According to r2SCAN meta-GGA, Ca$_3$Li$_4$N$_6$Si$_2$ [C2/m] (spin-paired calculation) has a formation energy per atom of -1.15 eV/atom.
At the r2SCAN meta-GGA level, intermetallic Cu$_3$Be [P4/mmm] shows a formation energy per atom of -0.05 eV/atom.
At the DFT (PBEsol) level, titanium zinc germanide (Ti$_2$ZnGe$_3$) [Amm2] shows a formation energy per atom of -0.47 eV/atom.
According to r2SCAN meta-GGA, Ag2BeSnS4 [I-4] has a net magnetic moment μ of 0.00 μB per atom.
According to Boltzmann equation in r2SCAN, barium gadolinium oxide (BaGd$_2$O$_4$) [Pnma] (remark: without scattering by spins) has a κ$_L$ anisotropy (max/min) at 300 K from the r²SCAN phonon BTE of 2.39, a minimum over directions of the r2SCAN lattice thermal conductivity (LTC) at 300 K of 2.99 W/m·K and a lattice thermal conductivity (κ$_{xx}$ + κ$_{yy}$ + κ$_{zz}$)/3 at 300 K (r2SCAN, BTE) of 4.50 W/m·K.
At the HSE06 hybrid DFT level, Bi$_2$Se$_4$Si [R3m] (remark: without spin-orbit coupling) shows a computed band gap of 0.48 eV.
According to phonons alone in r2SCAN, at 300 K, vanadium molybdenum silicide (V$_3$Mo$_3$Si$_2$) [R32] has an electron λ$_{mfp}$ (300 K, r2SCAN, any SOC correction applied) of 5.0 nm and a phonon contribution to the electrical resistivity at 300 K at the r2SCAN level, with any spin-orbit coupling (SOC) correction included of 39.86 micro-ohm cm.
According to r2SCAN meta-GGA, the (01-11) surface plane of V$_2$C (vanadium hemicarbide) [P-3m1] has a work function φ of 4.70 eV.
According to r2SCAN+rVV10, Al$_6$C$_3$N$_2$ [R-3m] has a formation energy per atom of -0.70 eV/atom.
At the r2SCAN+DMFT at 600 K with no U on the anions and a fixed double counting, paramagnetic, from the conductivity under 0.5 eV level, titanium vanadium oxide (Ti$_2$VO$_4$) [C2/c] (double counting: fixed, bands: r2scan, kelvin: 600, wavelength: 633) (remark: as a metal, which may be false) shows a plasma energy ħω_p from σ$_1$(ω) below 0.5 eV in dynamical mean-field theory of 2.55 eV.
At the r2SCAN+rVV10 level, the (11-28) surface plane of scandium bismuth selenide (Sc$_2$BiSe) [P6$_3$/mmc] shows a surface energy of 0.99 J/m^2.
According to r2SCAN meta-GGA, intermetallic TiV$_6$Mo$_5$ [P3m1] has a cell volume per atom of 14.5 Å^3/atom.